Q: What does r2SCAN+rVV10 give for a tetragonal-phase (P4mm) BaTiO3 (001) capacitor with a SrO-ended SrRuO3(001) lower electrode and a SrO-ended SrVO3(001) upper electrode, shorted (17 cation planes thick, ending in TiO2, cubic perovskite SrRuO3 and cubic perovskite SrVO3 strained to fit the film, abrupt single-domain model, polarized away from the top interface, planes counted from the interface that the polarization points away from) (remark: not checked against measurements)?
A: The mean net Bader charge on the cations of cation layer 13 is 2.30 e, the mean net Bader charge on the cations of cation layer 14 is 1.56 e, the mean net Bader charge on the cations of cation layer 15 is 2.29 e, the mean net Bader charge on the cations of cation layer 16 is 1.56 e and the mean net Bader charge on the cations of cation layer 17 is 2.28 e.

Q: What does RPBE on r2SCAN geometries give for vacancy-mediated magnesium diffusion in vanadium aluminum carbide (V2AlC) (P6_3/mmc, no. 194) (on Al's site, paired with a vacancy of Al) (remark: the same calculation in r2SCAN missed its lab check)?
A: The activation energy for diffusion with a frozen-in vacancy concentration is 0.84 eV.